Computed values

Compound & Case & Method & Remark & Overall ΔE per removed atom [eV] \\
\hline
6-coordinate surface site on α-AlF$_{3}$(01-12) & reaction Al* + 3 F* + 2 iPrOH(g) → Al vacancy + AlF(OiPr)2(g) + 2 HF(g) at a top Al atom (originally bonded to 6 F), 1.92 nm² cell & ωB97M-V//r2SCAN+rVV10 & r2SCAN+rVV10 missed its lab check on which materials etch & 6.43 \\